Simulation summary

- intermediate in the gas-phase ligand-exchange reaction ReF6 + AlCl3 → ReClF5 + AlCl2F, multiplicity 2, with the old bond retained and the new bond formed: ωB97X-D3(BJ) Re-F distance (bond that the reaction breaks) 2.12 Å, Re-F Mayer bond order (bond that the reaction breaks) 0.40, Al-Cl distance (bond that the reaction breaks) 2.23 Å, Al-Cl Mayer bond order (bond that the reaction breaks) 0.72, Re-Cl distance (bond that the reaction forms) 2.52 Å, Re-Cl Mayer bond order (bond that the reaction forms) 0.61